First-principles data

## unsupported (001) nanosheet comprising 6 cationic layers of m-Hf0.5Zr0.5O2 (P21/c), Hf and Zr in alternate planes, 2×1 cell, bare, doped with 1 Y for Hf and 1 interstitial H per 53 Å² cell, dopants in the second cation layer at the face with the lower vacuum level before doping
LDA on r2SCAN+rVV10 geometries results
remark: not checked against measurements; includes a move of the H to the surface
energy of solution with bixbyite Y2O3 and H2O as reactants and monoclinic HfO2 as product: -1.094 eV per Y
doping-induced change in the vacuum-level step (face with the higher undoped vacuum level minus face with the lower): 1.34 eV

## a free-standing (001) film of 6 cation layers cut from monoclinic (P21/c) HfO2, 2×1 cell, bare, doped with 1 Y for Hf and 1 interstitial H per 53 Å² cell, dopants in the outermost cation layer
r2SCAN on r2SCAN+rVV10 geometries results
remark: not checked against measurements
energy of solution with bixbyite Y2O3 and H2O as reactants and monoclinic HfO2 as product: -1.685 eV per Y
change in the vacuum level difference across the slab relative to the undoped slab (surface closer to the dopants minus surface farther away): -0.65 eV